First-principles data

- Cr3 Mn2 V3 in Pmmm: r2SCAN mean Bader basin volume (V) 11.4 Å³, mean Bader basin volume (Cr) 13.3 Å³, mean Bader basin volume (Mn) 14.7 Å³
- Ni1 Se3 Ta1 in Ama2: r2SCAN+rVV10 mean Bader basin volume (Ni) 12.8 Å³, mean Bader basin volume (Ta) 13.2 Å³, mean Bader basin volume (Se) 27.4 Å³
- α-SnS: r2SCAN+rVV10 mean Bader basin volume (Sn) 22.5 Å³, mean Bader basin volume (S) 26.4 Å³
- Al4 Mn2 Sc1 in I4/mmm: r2SCAN mean Bader basin volume (Sc) 11.9 Å³, mean Bader basin volume (Mn) 15.8 Å³, mean Bader basin volume (Al) 16.5 Å³
- Co3 Dy2 Ga9 in Cmcm: r2SCAN mean Bader basin volume (Dy) 15.9 Å³, mean Bader basin volume (Co) 14.2 Å³, mean Bader basin volume (Ga) 15.6 Å³
- P2 Ru2 Yb1 in I4/mmm: r2SCAN mean Bader basin volume (Yb) 14.6 Å³, mean Bader basin volume (Ru) 16.1 Å³, mean Bader basin volume (P) 15.5 Å³
- La2Ni5Cu5 in Pmmm: r2SCAN mean Bader basin volume (La) 20.0 Å³, mean Bader basin volume (Ni) 14.0 Å³, mean Bader basin volume (Cu) 13.1 Å³
- Cu6 Pd1 Sn1 in P6̄m2: r2SCAN mean Bader basin volume (Pd) 16.4 Å³, mean Bader basin volume (Cu) 11.9 Å³, mean Bader basin volume (Sn) 17.0 Å³
- Ba2 S1 Sb2 Sc2 in I4/mmm: r2SCAN+rVV10 mean Bader basin volume (Ba) 31.8 Å³, mean Bader basin volume (Sc) 12.5 Å³, mean Bader basin volume (Sb) 49.2 Å³, mean Bader basin volume (S) 24.6 Å³
- Ni5 Pt5 V2 in C2/m: r2SCAN mean Bader basin volume (V) 8.9 Å³, mean Bader basin volume (Ni) 10.7 Å³, mean Bader basin volume (Pt) 16.8 Å³
- Ba3CrS5 in P63/mcm: r2SCAN mean Bader basin volume (Ba) 25.2 Å³, mean Bader basin volume (Cr) 9.9 Å³, mean Bader basin volume (S) 27.8 Å³
- Co1 Fe1 Ge1 Zn1 in I4̄m2: r2SCAN mean Bader basin volume (Fe) 11.2 Å³, mean Bader basin volume (Co) 11.8 Å³, mean Bader basin volume (Zn) 10.9 Å³, mean Bader basin volume (Ge) 14.2 Å³
- Np3 Se5 in Pnma: r2SCAN mean Bader basin volume (Np) 21.1 Å³, mean Bader basin volume (Se) 28.5 Å³
- Cu1 Mn1 Pt1 S4 in Imma: r2SCAN mean Bader basin volume (Cu) 13.9 Å³, mean Bader basin volume (Mn) 9.9 Å³, mean Bader basin volume (Pt) 15.7 Å³, mean Bader basin volume (S) 20.9 Å³
- CaRhGeSi2 in I4mm: r2SCAN mean Bader basin volume (Ca) 13.3 Å³, mean Bader basin volume (Rh) 22.9 Å³, mean Bader basin volume (Ge) 20.9 Å³, mean Bader basin volume (Si) 15.9 Å³
- Mn1 Mo1 O6 Sr2 in I4/m: r2SCAN+U mean Bader basin volume (Sr) 16.1 Å³, mean Bader basin volume (Mn) 9.1 Å³, mean Bader basin volume (Mo) 8.2 Å³, mean Bader basin volume (O) 13.1 Å³
- Sr2Pt2Ag in Immm: r2SCAN mean Bader basin volume (Sr) 19.0 Å³, mean Bader basin volume (Pt) 28.7 Å³, mean Bader basin volume (Ag) 24.7 Å³
- RbNiTc2O8 in C2/m: r2SCAN+U mean Bader basin volume (Rb) 26.4 Å³, mean Bader basin volume (Ni) 8.6 Å³, mean Bader basin volume (Tc) 11.7 Å³, mean Bader basin volume (O) 17.0 Å³
- Ba1 Ge1 S3 in P2₁/c: r2SCAN+rVV10 mean Bader basin volume (Ba) 27.6 Å³, mean Bader basin volume (Ge) 12.5 Å³, mean Bader basin volume (S) 30.8 Å³
- KMo2SbO8 in P-1: r2SCAN mean Bader basin volume (K) 20.2 Å³, mean Bader basin volume (Mo) 9.8 Å³, mean Bader basin volume (Sb) 19.5 Å³, mean Bader basin volume (O) 15.8 Å³
- B1 F3 S2 in C2/c: r2SCAN+rVV10 mean Bader basin volume (B) 1.4 Å³, mean Bader basin volume (S) 27.0 Å³, mean Bader basin volume (F) 17.2 Å³
- CaAl3Ge in I4mm: r2SCAN mean Bader basin volume (Ca) 14.9 Å³, mean Bader basin volume (Al) 17.6 Å³, mean Bader basin volume (Ge) 34.4 Å³
- Tl2HgSnTe4 in I-42m: r2SCAN+rVV10 mean Bader basin volume (Tl) 29.3 Å³, mean Bader basin volume (Hg) 26.2 Å³, mean Bader basin volume (Sn) 23.4 Å³, mean Bader basin volume (Te) 38.0 Å³
- F1 Se2 in P1: r2SCAN+rVV10 mean Bader basin volume (Se) 23.3 Å³, mean Bader basin volume (F) 14.6 Å³
- Ba2 Np1 O6 Zn1 in Fm3̄m: r2SCAN+U mean Bader basin volume (Ba) 22.4 Å³, mean Bader basin volume (Zn) 8.8 Å³, mean Bader basin volume (Np) 13.3 Å³, mean Bader basin volume (O) 13.2 Å³
- O6 Rh1 Sr2 Zr1 in Fm3̄m: r2SCAN mean Bader basin volume (Sr) 16.5 Å³, mean Bader basin volume (Rh) 10.3 Å³, mean Bader basin volume (Zr) 9.6 Å³, mean Bader basin volume (O) 12.9 Å³
- Ba1 Cu1 La1 S1 Se2 in Cmcm: r2SCAN+rVV10 mean Bader basin volume (Ba) 26.8 Å³, mean Bader basin volume (La) 20.8 Å³, mean Bader basin volume (Cu) 15.0 Å³, mean Bader basin volume (Se) 33.7 Å³, mean Bader basin volume (S) 27.5 Å³
- P2 Sc3 Se1 in I4/mmm: r2SCAN mean Bader basin volume (Sc) 10.8 Å³, mean Bader basin volume (P) 27.9 Å³, mean Bader basin volume (Se) 27.5 Å³
- NpNiAsN in P4/nmm: r2SCAN mean Bader basin volume (Np) 17.8 Å³, mean Bader basin volume (Ni) 12.6 Å³, mean Bader basin volume (As) 20.2 Å³, mean Bader basin volume (N) 11.5 Å³
- Cu13 Ni2 in P1̄: r2SCAN mean Bader basin volume (Ni) 11.4 Å³, mean Bader basin volume (Cu) 11.2 Å³
- Bi1 Mg2 Mn1 O6 in Cmcm: r2SCAN+U mean Bader basin volume (Bi) 21.2 Å³, mean Bader basin volume (Mg) 5.0 Å³, mean Bader basin volume (Mn) 7.5 Å³, mean Bader basin volume (O) 15.3 Å³
- Bi1 Cu6 O8 in Fm3̄m: r2SCAN+U mean Bader basin volume (Bi) 14.2 Å³, mean Bader basin volume (Cu) 14.2 Å³, mean Bader basin volume (O) 12.1 Å³